Simulation summary

| formula | symmetry | system | method | energy of substitution [eV] |
|---|---|---|---|---|
| BaAg2Sb2 | Cmme, No. 67 | Sr_Ba, 1 of 6 replaced | r²SCAN | 0.45 |
| IrGaAl4 | Fddd | Fe substituting for Ir, 1 in 4 | PBEsol | 1.95 |